Calculated properties

Task: estimate the DD-PBE0 on HSE06 geometries result for the (Ti_Si–Si_C) defect complex in 4H-SiC (4H polytype, charge -1, spin 1/2, on the quasi-cubic site of C and the quasi-cubic site of Si, about Cs symmetry, nucleus: Si with 4 C at 1.83 to 1.90 Å, 3.23 Å from the atom with the most spin, mean of 2 alike) (remark: the isotropic part lacks core polarization).
Answer: Fermi-contact hyperfine coupling a for silicon-29 -23.6 MHz and silicon-29 dipolar hyperfine coupling constant (A∥ − A_iso)/2 -1.09 MHz

Q: What does HSE give for the (Mn_i–Ga_Si) defect complex in c-Si (charge 0, spin 2, about Cs symmetry, nucleus: Si with 4 Si at 2.33 to 2.42 Å and 1 Mn at 2.49 Å, 2.49 Å from the atom with the most spin, mean of 2 alike) (remark: the isotropic part lacks core polarization)?
A: The Fermi-contact hyperfine coupling a for silicon-29 is 6.71 MHz and the silicon-29 dipolar hyperfine coupling constant (A∥ − A_iso)/2 is 1.03 MHz.